Simulation summary

When the reaction Al(CH3)3I* + Cu* → Al(CH3)2I* + Cu(CH3)* on Al-terminated θ-CuAl2(001) is calculated with rev-vdW-DF2 (remark: this method missed its lab check; the surface itself rearranges; only an estimate, as no saddle converged), the activation energy relative to the separately adsorbed reactants is 0.93 eV.

We ran rev-vdW-DF2 on the surface step RhCl(CO)2* + Al* → Rh(CO)2* + AlCl* on the (211) face of rhodium (remark: this method missed its lab check; a lower path, on which other bonds change too, may exist) and found that its activation energy relative to the separately adsorbed reactants is 0.28 eV.

When AlH3Cl* + ScCl2* -> AlH2Cl* + ScHCl2* on Al/Sc-terminated Al3Sc (111) is calculated with r2SCAN+rVV10//rev-vdW-DF2 (remark: the same calculation in rev-vdW-DF2 missed its lab check; the barrier may be too low, as DFT didn't follow the whole path; a lower minimum lies just before the saddle; the top lies below the separated reactants or products), the activation energy relative to the separately adsorbed reactants is -0.63 eV.

We ran RPBE//rev-vdW-DF2 on the reaction Ir(hfac)(CO)2* + O* → Ir(CO)2* + CF3C(O)2CHC(CF3)O* on Ir(111) (hfac: hexafluoroacetylacetonate) (remark: only an estimate, as no saddle converged) and found that its activation energy relative to the separately adsorbed reactants is 1.84 eV.

When the conversion of adsorbed NH2 and adsorbed oxygen into adsorbed NH and adsorbed OH on Co/Si-terminated CoSi(100) is calculated with rev-vdW-DF2 (remark: this method missed its lab check), the activation energy relative to the separately adsorbed reactants is 1.13 eV.

We ran rev-vdW-DF2 on the surface step CH2CCH* + O* → CHCCH* + OH* on the (110) face of molybdenum (remark: this method missed its lab check) and found that its activation energy relative to the separately adsorbed reactants is 1.54 eV.

When the Langmuir–Hinshelwood reaction Si2H6* + Cl* → SiH3SiH2* + HCl* on the Si termination of IrSi(011) (axis convention b < a < c) is calculated with optB88-vdW//rev-vdW-DF2 (remark: the same calculation in rev-vdW-DF2 missed its lab check), the activation energy relative to the separately adsorbed reactants is 1.34 eV.

We ran RPBE//rev-vdW-DF2 on the reaction TiCl4* + AlH2* → AlH2Cl* + TiCl3* on Al-terminated γ-TiAl(110) and found that its activation energy relative to the separately adsorbed reactants is 0.39 eV.

We ran r2SCAN+rVV10//rev-vdW-DF2 on the surface step CH3C(C)C(CH)CH3* + O* → CH3C(C)C(C)CH3* + OH* on the (10-11) face of ruthenium (remark: the same calculation in rev-vdW-DF2 missed its lab check) and found that its activation energy relative to the separately adsorbed reactants is 1.44 eV.

When the reaction AlCl3* + NiCl2* → AlCl4* + NiCl* on Al/Ni-terminated NiAl(110) is calculated with RPBE//rev-vdW-DF2 (remark: only an estimate, as no saddle converged; further bonds break past the saddle), the activation energy relative to the separately adsorbed reactants is 0.70 eV.

When TaCl5* + H* → TaCl4* + HCl* on Al-terminated Al3Ta(110) is calculated with rev-vdW-DF2 (remark: this method missed its lab check; only an estimate, as no saddle converged), the activation energy relative to the separately adsorbed reactants is 0.77 eV.

We ran r2SCAN+rVV10//rev-vdW-DF2 on AlH(CH3)2F* + RhF5* -> Rh(CH3)F5* + AlH(CH3)F* on Al/Rh-terminated RhAl (110) (remark: the same calculation in rev-vdW-DF2 missed its lab check; a pose with a barely broken bond is lower; only an estimate, as no saddle converged; the top lies below the separated reactants or products) and found that its activation energy relative to the separately adsorbed reactants is 0.77 eV.

We ran optB88-vdW//rev-vdW-DF2 on the reaction Zr(N(CH3)2)* + H* → Zr* + HN(CH3)2* on Si-terminated ZrSi2(021) (axes c < a < b) (remark: the same calculation in rev-vdW-DF2 missed its lab check) and found that its activation energy relative to the separately adsorbed reactants is 2.25 eV.

When the reaction Mo((CH3)3CNH)N* + H* → MoN* + (CH3)3CNH2* on Mo/N-terminated β-Mo2N(001) is calculated with RPBE//rev-vdW-DF2 (remark: the saddle is only one stage's, and another may be higher; DFT didn't follow the whole path), the activation energy relative to the separately adsorbed reactants is 1.87 eV.

When the reaction Ru(Cp)* + H* → Ru* + CpH* on Ru/Si-terminated CsCl-type RuSi(110) is calculated with optB88-vdW//rev-vdW-DF2 (remark: the same calculation in rev-vdW-DF2 missed its lab check; the saddle is only one stage's, and another may be higher; DFT didn't follow the whole path), the activation energy relative to the separately adsorbed reactants is 2.76 eV.

When the reaction CH3CH2OH* + I* → CH3CH2O* + HI* on Cu(111) is calculated with rev-vdW-DF2 (remark: this method missed its lab check; only an estimate, as no saddle converged), the activation energy relative to the separately adsorbed reactants is 1.61 eV.

We ran r2SCAN+rVV10//rev-vdW-DF2 on the reaction of adsorbed Si3H8 with adsorbed Br to form adsorbed SiH3SiH2SiH2 and adsorbed HBr on the Si-terminated (112) surface of WSi2 in the tetragonal structure (remark: the same calculation in rev-vdW-DF2 missed its lab check) and found that its activation energy relative to the separately adsorbed reactants is 1.36 eV.

We ran optB88-vdW//rev-vdW-DF2 on MoF* + H* → Mo* + HF* on tetragonal MoSi2 (112), Si-terminated surface (remark: the same calculation in rev-vdW-DF2 missed its lab check; the saddle is only one stage's, and another may be higher; DFT didn't follow the whole path; the top lies below the separated reactants or products) and found that its activation energy relative to the separately adsorbed reactants is 2.10 eV.

When the elementary step NbI* + H* → Nb* + HI* on NbSi2(10-12) with Si termination is calculated with r2SCAN+rVV10//rev-vdW-DF2 (remark: the same calculation in rev-vdW-DF2 missed its lab check), the activation energy relative to the separately adsorbed reactants is 2.72 eV.

We ran RPBE//rev-vdW-DF2 on the formation of NH2* and HBr* from NH3* and Br* on the silicon-terminated TiSi(210) surface (indexed with b < c < a) and found that its activation energy relative to the separately adsorbed reactants is 1.90 eV.

When the reaction TiF4* + H* → TiF3* + HF* on Al-terminated Al3Ti(110) is calculated with optB88-vdW//rev-vdW-DF2 (remark: the same calculation in rev-vdW-DF2 missed its lab check; the saddle is only one stage's, and another may be higher; DFT didn't follow the whole path), the activation energy relative to the separately adsorbed reactants is 2.40 eV.

We ran r2SCAN+rVV10//rev-vdW-DF2 on the surface step CH3N(CH2)NH2* + O* → CH3N(CH)NH2* + OH* on the (110) face of tungsten (remark: the same calculation in rev-vdW-DF2 missed its lab check) and found that its activation energy relative to the separately adsorbed reactants is 1.40 eV.